Computed values

intermetallic Y₄AgAuZn₂ (Pmm2)
functional: r2SCAN
E_form: -0.54 eV/atom

scandium rhodium tin germanide (Sc₂Rh₄SnGe) (P4/nmm)
functional: r2SCAN
E_form: -0.93 eV/atom

intermetallic TaMnRh₆ (P4/mmm)
functional: MACE-MPA-0 (machine-learned potential)
E_form: -0.37 eV/atom

intermetallic AuAgSn₄ (Fd3̄m)
functional: PBEsol
E_form: -0.07 eV/atom

ZrTaGa4 (P6/mmm)
functional: PBEsol
E_form: -0.23 eV/atom

Ba3Au2Hg2Sb4 (P-3m1)
functional: LDA
remark: doubtful: it includes the strain energy of another functional's geometry
E_form: -0.71 eV/atom

zirconium titanium oxide (Zr₃TiO₈) (Pmm2)
functional: MACE-MPA-0 (machine-learned potential)
E_form: -3.36 eV/atom

HfTiTa2Si8 (P2)
functional: optB86b-vdW
E_form: -0.49 eV/atom

lead zinc sulfide (Pb₄ZnS₅) (R3̄m)
functional: r2SCAN
E_form: -0.62 eV/atom

Ba₂CuO₂F₂ (I4/mmm)
functional: TM
remark: doubtful: it includes the strain energy of another functional's geometry
E_form: -2.72 eV/atom

NaHSe (P4mm)
functional: RPA@r²SCAN
remark: doubtful: it includes the strain energy of another functional's geometry
E_form: -0.65 eV/atom
experiment: NaHSe (II, R-3m): formation enthalpy -27.8 kcal/mol

intermetallic MoAl₅ (R3̄c)
functional: PET-MAD-S 1.6 (machine-learned potential)
E_form: -0.26 eV/atom

intermetallic Mg₄Ta₂Pd₃Pt₃ (P4/mmm)
functional: HSE06
E_form: -0.78 eV/atom

1T-TiS₂ (P3̄m1)
functional: LDA
remark: doubtful: it includes the strain energy of another functional's geometry
E_form: -1.46 eV/atom
experiment: formation enthalpy -407.1 kJ/mol (hexagonal, 298 K)

Lu2AuCu (Pmc21)
functional: r2SCAN
E_form: -0.61 eV/atom

Sn₄SeS₃Te₄ (Cm)
functional: vdW-DF-C09
remark: doubtful: it includes the strain energy of another functional's geometry
E_form: -0.28 eV/atom